crystal, symmetry, theory, result, lab value
Cu2FeSiS4, I-42m, r2SCAN, shear modulus 34.9 GPa; Young's modulus 92.4 GPa; Poisson ratio 0.32; density 3.95 g/cm³; hydrostatic bulk modulus 86.7 GPa; universal anisotropy index 0.96, "Cu2FeSiS4 (orthorhombic, Pmn21): density = 3.85 g/cm³ (calculated from X-ray cell)"
CaLaAu3, Cmcm, r2SCAN, unscreened plasma energy of free electrons 3.76 eV; least unscreened plasma energy over polarisations 3.59 eV; lowest plasmon 11.42 eV; plasmonic quality −ε1/ε2 at 633 nm 0.54; sunlight absorbed by an opaque piece 38 %; daylight through a 10 nm film 43 %, -
CaZn2Al5, Immm, r2SCAN, "electrons per atom (filled shells, Zn 3d) 9.9; band centre from the Fermi level (filled shells, Zn 3d) -8.41 eV; electrons per atom (filled shells, Al 3p) 2.5; band centre from the Fermi level (filled shells, Al 3p) -4.09 eV", -
C12H6N2O4Pb, Pmn21, r2SCAN+rVV10, "electrons per atom (filled shells, Pb 6s) 1.9; band centre from the valence band top (filled shells, Pb 6s) -5.33 eV; electrons per atom (filled shells, Pb 6p) 0.9; band centre from the valence band top (filled shells, Pb 6p) -3.20 eV; electrons per atom (filled shells, C 2p) 2.5; band centre from the valence band top (filled shells, C 2p) -5.23 eV", -